PBE run on Ir2Sn [Pnma] finished: formation energy from the elements = 0.06 eV per atom